LaRu2SiAs(100) surface in I4mm, tetragonal, 10.5 Å film; PBEsol; electron work function: 4.13 eV
Ga5AlAs4Sb2 in Pmm2, In substituting for Ga (site 2 of 5), 1 in 10; r2SCAN; lattice constant a: 4.153 angstrom; b-axis length: 4.151 angstrom; c lattice constant: 17.56 angstrom; average bond length at the dopant site (4 nearest neighbors): 2.685 angstrom; per-atom volume change ΔV/V0: 1.861 %
indium gallium nitride (In6GaN7) in R-3, rhombohedral, V_In[0] defect, 28-atom cell; r2SCAN; average displacement of first-nearest-neighbor atoms away from the defect site: 0.191 angstrom; largest displacement of a host atom: 0.254 angstrom
Cd2ZnSeTe2 in P3m1, Sb substituting for Se (next to 3 Cd and 1 Zn), 1 in 6; r2SCAN (remark: doubtful: the moment doesn't fit the electron count, so bands are partly filled on this k-mesh); calculated largest gap near EF: 0.844 eV; calculated gap between the highest occupied and lowest unoccupied levels: 0.000 eV
intermetallic Ti2WAl(110) surface in P4/mmm, tetragonal, 11.4 Å film; HSE06; average DOS within approximately ±0.2 eV of the Fermi level: 0.656 states/eV per atom
Ga3PAs2 in Pm, monoclinic; r2SCAN; D_calc: 4.935 g/cm3; average nearest-neighbor distance: 2.401 angstrom; lattice constant a: 6.849 angstrom; b-axis length: 3.957 angstrom; c lattice constant: 9.682 angstrom; conventional unit cell angle β: 90.01 °
intermetallic Y2Pd3AgAl4 in P-4m2, tetragonal, V_Pd[0] defect (4-fold site), 30-atom cell, from the pure elements; LAK (remark: doubtful: it includes the strain energy of another functional's geometry); formation energy E_f: 2.29 eV
YRu2GeSi in I4mm, (100) surface, 8.3 Å film; r²SCAN+rVV10; calculated bandgap energy: 0.00 eV
strontium palladium germanide (Sr3Pd2Ge4) in C2/m, monoclinic, (110)-oriented surface, 7.8 Å film; PBEsol; surface energy γ: 0.96 J/m^2
LaPtBN(100) surface in P4/nmm, tetragonal, 3.8 Å film; PET-OMAD-S (machine-learned potential); surface energy γ: 1.24 J/m^2
cerium titanium oxide (CeTi2O6) in P-31m, trigonal, (10-11)-oriented surface, 13.0 Å film; r²SCAN+rVV10; calculated bandgap energy: 1.85 eV; vs experimental value: bulk CeTi2O6 (C2/m): band gap 2.7 eV
titanium tungsten cobalt germanide (Ti2WCo3Ge3) in Amm2, orthorhombic, (010)-oriented surface, 15.7 Å film; r2SCAN (remark: doubtful); electron work function: 3.87 eV
Sr2Nb2O7 in C2/m, (110) surface, 11.2 Å film; SevenNet-0 (machine-learned potential); surface energy γ: 0.50 J/m^2
SnGeSi2O8 in P2, monoclinic, V_Si[0] defect (site 1 of 2), 24-atom cell, from the pure elements; MACE-MPA-0 (machine-learned potential); formation energy E_f: 12.36 eV
Cs2Al2P2O9 in P-1, triclinic, V_O[0] defect (site 4 of 5), 45-atom cell, from the pure elements; MS0 (remark: doubtful: it includes the strain energy of another functional's geometry); formation energy E_f: 4.27 eV
MgGeAs2 in I-42d; HSE06; calculated largest gap near EF: 1.496 eV; calculated gap between the highest occupied and lowest unoccupied levels: 1.496 eV
Zr4AsSe2S3 in C2/m, monoclinic; r²SCAN+D3(BJ)-ATM (remark: doubtful: it includes the strain energy of another functional's geometry); formation enthalpy: -1.68 eV atom⁻¹
ordered In0.5Ga0.5N(100) surface in Pmc2_1, orthorhombic, 8.3 Å film; r2SCAN; E_vac − E_CBM: 4.57 eV
cobalt aluminum germanide (CoAlGe) in P4/nmm, tetragonal, (100)-oriented surface, 7.8 Å film; SOGGA (remark: doubtful: it includes the strain energy of another functional's geometry); surface energy γ: 1.74 J/m^2
CoNiCu4 in Cm, (010) surface, 3.7 Å film; PBEsol; average DOS within approximately ±0.2 eV of the Fermi level: 0.993 states/eV per atom; maximum local spin moment: 1.860 μB
TiPtSTe3 in P3m1, N substituting for S, 1 in 4; LDA; average DOS within approximately ±0.4 eV of the Fermi level: 0.416 states/eV per atom; total magnetization of the cell: 0.000 μB; maximum local spin moment: 0.001 μB
MoCuAl2 in P4/mmm, neutral Mo-on-Cu antisite, 32-atom cell; PBEsol; average DOS within approximately ±0.4 eV of the Fermi level: 0.607 states/eV per atom; near-EF spin polarization: 1.17 %; maximum local spin moment: 0.272 μB
Pd4AuIn in C2/m, (010) surface, 7.8 Å film; r2SCAN; average nearest-neighbor distance: 2.769 angstrom; extent of the slab's atomic coordinates along the surface normal: 5.857 angstrom; minimum interatomic distance: 2.753 angstrom
BaSr2Zn in P4mm, (110) surface, 11.4 Å film; r²SCAN+SOC (remark: doubtful); average DOS within approximately ±0.2 eV of the Fermi level: 1.233 states/eV per atom
ZrMoN2 in P-6m2; HISS; average DOS within approximately ±0.4 eV of the Fermi level: 0.274 states/eV per atom
ordered InP0.5Sb0.5 in P1, triclinic, In_Sb[0] defect (site 1 of 2), 32-atom cell, from the pure elements; r²SCAN+D3(BJ)-ATM; formation energy E_f: 1.56 eV
ordered AlSb0.5P0.5 in P-4m2, tetragonal; r2SCAN (remark: doubtful); mean electronic dielectric constant ε∞: 8.927; zero-frequency electronic refractive index (directional average): 2.988
chromium nickel sulfide (CrNi3S4) in P-43m, cubic; PBEsol; magnetic moment per atom: 0.00 μB per atom
intermetallic Co4FeNi3 in P-6m2, hexagonal; SevenNet-l3i5 (machine-learned potential); formation enthalpy: -0.04 eV atom⁻¹
chromium manganese iridium silicide (CrMnIrSi) in F-43m, cubic; r²SCAN+rVV10; average DOS within approximately ±0.4 eV of the Fermi level: 0.425 states/eV per atom; near-EF spin polarization: 28.36 %; maximum local spin moment: 3.947 μB
Cu6BiAsS8 in F-43m, cubic; SCAN (remark: doubtful: it includes the strain energy of another functional's geometry); energy of mixing ΔE_mix (reference states: Cu3AsS4 and Cu3BiS4, both in space group P-43m): 15.05 meV per atom
Mg2Hg2TeSe3 in Pm, monoclinic; PBEsol; aggregate shear-wave velocity VS: 1.542 km s⁻¹; ΘD (elastic): 168.0 K